DFT results

rhombohedral Au<sub>3</sub>CuSn<sub>3</sub> (R-3, #148) was studied in SG4, where its DOS near E<sub>F</sub> (about ±0.4 eV) equals 0.386 states/eV per atom. trigonal Sn<sub>3</sub>Ge<sub>2</sub>Si (P3m1, #156) (biaxially strained by +1.5% in the (0001) plane) was studied in PBEsol, where its DOS near E<sub>F</sub> (about ±0.4 eV) equals 0.153 states/eV per atom, its energy relative to the unstrained structure equals 3.831 meV/atom and its ⟨σ<sub>∥</sub>⟩ (tension positive) equals 1.475 GPa. Within HSE06, trigonal Nb<sub>2</sub>W<sub>3</sub>S<sub>2</sub>Se<sub>8</sub> (P3m1, #156) is found to have a DOS near E<sub>F</sub> (about ±0.4 eV) of 0.338 states/eV per atom. tetragonal TaNb (P4/mmm, #123) was studied in r²SCAN+SOC, where its DOS near E<sub>F</sub> (about ±0.4 eV) equals 1.372 states/eV per atom and its ΔE relative to the Fd-3m configuration equals -0.069 meV/atom. Within r²SCAN+rVV10, orthorhombic TaNiTe<sub>5</sub> (Cmcm, #63) (remark: doubtful) is found to have a DOS near E<sub>F</sub> (about ±0.4 eV) of 0.302 states/eV per atom. hexagonal U<sub>2</sub>Co<sub>3</sub>Si (P6<sub>3</sub>/mmc, #194) (biaxially strained by +1.2% in the (0001) plane) was studied in r2SCAN, where its DOS near E<sub>F</sub> (about ±0.4 eV) equals 0.966 states/eV per atom, its spin polarisation of the electronic states near the Fermi level equals 22.87 % and its largest on-site spin moment equals 1.023 Bohr magnetons. Within BEEF-vdW, orthorhombic IrPtRh<sub>4</sub>Ni<sub>2</sub>Al<sub>8</sub> (Imm2, #44) (-3% uniaxial deformation along [001]) is found to have a DOS near E<sub>F</sub> (about ±0.4 eV) of 0.436 states/eV per atom. Within LAK, Ti6NbAl5 (P2/m) (at 4 GPa) is found to have a DOS near E<sub>F</sub> (about ±0.4 eV) of 0.717 states/eV per atom. Within rMS-RPBEl, hexagonal CaGaPb (P6<sub>3</sub>/mmc, #194) is found to have a DOS near E<sub>F</sub> (about ±0.4 eV) of 0.201 states/eV per atom. Within r2SCAN, orthorhombic Cs<sub>3</sub>RbIr<sub>2</sub>Cl<sub>2</sub>Br<sub>10</sub> (Pmm2, #25) (P = 2 GPa) is found to have a DOS near E<sub>F</sub> (about ±0.4 eV) of 0.540 states/eV per atom and a largest on-site spin moment of 0.586 Bohr magnetons. monoclinic BaAgNiAl<sub>5</sub> (C2/m, #12) (+1.5% axial strain along [010] at fixed cross-section) was studied in optPBE-vdW, where its DOS near E<sub>F</sub> (about ±0.4 eV) equals 0.330 states/eV per atom. Ta3ReS6Se2 (Imm2) (-3% biaxial strain in the (010) plane) was studied in r²SCAN+D3(BJ), where its DOS near E<sub>F</sub> (about ±0.4 eV) equals 0.333 states/eV per atom, its energy relative to the unstrained structure equals 30.23 meV/atom and its ⟨σ<sub>∥</sub>⟩ (tension positive) equals -8.550 GPa.